First-principles data

Crystal & System & Theory & Remark & Areal density of contacts from the film's N to the electrode's Co [per nm²] & Shortest length of contacts from the film's N to the electrode's Co [Å] & Mean length of contacts from the film's N to the electrode's Co [Å] & Areal density of contacts from the film's Ga to the electrode's Co [per nm²] & Shortest length of contacts from the film's Ga to the electrode's Co [Å] & Mean length of contacts from the film's Ga to the electrode's Co [Å] \\
\hline
slab of hexagonal wurtzite GaN(0001) in contact on both sides with the (0001) surface of short-circuited cobalt electrodes & 8 cation planes thick, hcp Co strained to fit the film, abrupt single-domain model, at the interface that the polarization points away from & r2SCAN+rVV10 & not checked against measurements; an electrode reconstructed & 20.0 & 1.97 & 2.15 & 17.1 & 2.71 & 2.80 \\